PdSnSe₂ [Pmn2₁] | r2SCAN+rVV10 | formation energy per atom: -0.43 eV/atom